DFT results

* rhombohedral CoTl₃Na₃F₈ in R3̄m, rhombohedral: r²SCAN+U shifted to the HSE06 gap calculated onset above band gap 0.75 eV, onset of direct absorption at 10 per μm 3.66 eV, direct absorption at 589 nm 0.00 per μm, efficiency of an ideal solar cell 0.5 μm thick by direct absorption 4.1 %